{"formula": "monoclinic AgCu₂AsO₄", "sg": "Cc, no. 9", "xc": "r2SCAN+rVV10", "formation enthalpy [eV/atom]": -0.8}
{"formula": "orthorhombic Mo₂TcB₂", "sg": "Cmmm, no. 65", "xc": "r²SCAN", "crystallographic density Dx [g cm⁻³]": 9.30, "E_coh per atom [eV/atom]": 6.38, "D(EF) [per eV per atom]": 0.428}
{"formula": "rhombohedral ScTiO₃", "sg": "R3̄, no. 148", "xc": "HSE06", "calculated direct band gap [eV]": 2.38}
{"formula": "Nb2VCrAs4", "sg": "P2/m", "xc": "r²SCAN", "average volume per atom [Å³ per atom]": 17}